formula & symmetry & theory & result \\
\hline
intermetallic ZrCo2Pt & No. 123 & DFT (r2SCAN) & abs(m_spin) on Zr (SOC) 0.30 μB; abs(m_spin) on Co (SOC) 1.32 μB; total spin magnetic moment with spin-orbit coupling 1.82 μB per formula unit \\
intermetallic Tm2Zn17 & No. 166 & DFT (r2SCAN) & imaginary part of the interband dielectric function at 0.5 eV 98; imaginary part of the interband dielectric function at 0.75 eV 71; imaginary part of the interband dielectric function at 1 eV 43; imaginary part of the interband dielectric function at 1.25 eV 30; imaginary part of the interband dielectric function at 1.5 eV 29; imaginary part of the interband dielectric function at 2 eV 27 \\
CHf3NSn & No. 164 & DFT (r2SCAN) & d_NN(Hf–C) 2.23 Å; d_NN(Hf–N) 2.26 Å; d_NN(Hf–Sn) 3.03 Å \\
Ba2HfTaS6 (barium hafnium tantalum sulfide) & No. 166 & DFT (r2SCAN) & E_f -1.91 eV per atom \\
Ca2YIn9 & P4/mmm & DFT (r2SCAN) & optical absorption per unit volume of a small spherical particle in water between 400 and 700 nm 12 μm²/μm³; optical absorption per unit volume of a small spherical particle in water between 700 and 1350 nm 2.3 μm²/μm³ \\
Li2La2Ti3O10 (lithium lanthanum titanium oxide) & No. 139 & DFT (r2SCAN) & average atomic basin volume of lithium from Bader analysis 3.2 Å³; average atomic basin volume of lanthanum from Bader analysis 17.3 Å³; average atomic basin volume of titanium from Bader analysis 6.8 Å³; average atomic basin volume of oxygen from Bader analysis 13.4 Å³ \\
intermetallic SrAuAl4 & No. 63 & DFT (r2SCAN) & C11 142 GPa; C12 34.0 GPa; C13 56.1 GPa; C22 161 GPa; C23 29.5 GPa; C33 114 GPa \\
PaZrN3 & C2/m & DFT (r2SCAN) & effective mass of electrons 0.96 mₑ \\